Computed values

HISS predicts that an O vacancy near the SiO<sub>2</sub> interface on the polar faces of 4H-SiC (model 3) (3.8 Å from interface 1 on the amorphous SiO<sub>2</sub> side, Si-face (0001) 4H-SiC/SiO<sub>2</sub> interface, bonded to 2 Si atoms) (remark: one site in one model; shallow levels aren't counted; includes a wider rearrangement of the stack; its rebonding leaves an atom further out short of a bond) has an equilibrium defect charge at E<sub>F</sub> − E<sub>V</sub> = 0, referenced to the 4H-SiC valence band of 2 e and a defect charge state with the Fermi level at the conduction band edge of 4H-SiC of 0.00 e.